Simulation summary

Compound, Case, Theory, Remark, Energy change on moving that nitrogen atom into the electrode [eV]
wurtzite AlN(0001) capacitor with shorted RuAl(110) electrodes, "8 cation planes thick, CsCl-type RuAl strained to fit the film, abrupt single-domain model, polarized from bottom to top, with one N moved from the film's outermost layer into the electrode at the bottom interface, one per 83 Å², neutral cell", RPBE on r2SCAN+rVV10 geometries, not checked against measurements; the electrode is strained by up to 6.2%, 2.23